At the r2SCAN level, As substituting for Ir in VIr3 in Pm-3m (1 in 24) shows a substitution energy of 1.62 eV.
According to BEEF-vdW, a neutral tellurium antisite on the selenium site in Y$_{2}$TeSe in R3m (periodic cell with 28 atoms) (remark: doubtful: the average over energy may be far from the value at the Fermi level itself, and can even change the other way) has a density of states within about 0.4 eV of the Fermi level of 0.380 states/eV per atom.
According to PBEsol, Sr$_{2}$BiNbO$_{6}$ in R3 has an onset of strong absorption (10 per μm) of 3.082 eV, a reflectance at 589 nm of 19.39 %, a refractive index at 589 nm of 2.573, an extinction coefficient at 589 nm of 0.000, a refractive index at 193 nm of 1.898 and an extinction coefficient at 193 nm of 1.375.
According to PBEsol, a neutral iridium vacancy in LaIrAuAl$_{5}$ in Imm2 (32-atom supercell, referenced to the pure elements) has a formation energy of 2.81 eV.